{"compound": "monoclinic AlGaO₃", "space_group": "Cm, monoclinic", "method": "MACE-MPA-0 (machine-learned potential)", "volume [Å³/atom]": 10.3}
{"compound": "orthorhombic NTi₂", "space_group": "Fddd, orthorhombic", "method": "PBEsol", "density of states within about 0.4 eV of the Fermi level [states/eV per atom]": 0.464}
{"compound": "rhombohedral ordered Hf₀.₈Ti₀.₂N", "space_group": "R3̄m, rhombohedral", "method": "PBE", "density of states within about 0.4 eV of the Fermi level [states/eV per atom]": 0.344}
{"compound": "PtAgCu2", "space_group": "Pmm2", "method": "PBEsol", "density of states within about 0.2 eV of the Fermi level [states/eV per atom]": 0.359, "mean Fermi velocity [10⁵ m/s]": 6.814}
{"compound": "trigonal Ag₃Al₃Cu₄", "space_group": "P3m1, trigonal", "system": "substitutional platinum on the copper site (Pt_Cu) (site 3 of 4), with 25% platinum", "method": "r²SCAN", "density of states within about 0.4 eV of the Fermi level [states/eV per atom]": 0.282}
{"compound": "alpha-SnS", "space_group": "Pnma", "system": "(110) surface, 5.7 Å film", "method": "PBE0@PBE", "calculated band gap [eV]": 2.12, "lab value": "bulk SnS (Pnma): band gap = 1.1 eV"}
{"compound": "CoPtCu", "space_group": "P3m1", "system": "(11-20) surface, 6.6 Å film", "method": "PBEsol", "net magnetic moment [μB/atom]": 0.75}
{"compound": "monoclinic ordered NiSi₀.₂₅Ge₀.₇₅", "space_group": "Pm, monoclinic", "method": "PBEsol", "calculated band gap [eV]": 0.00}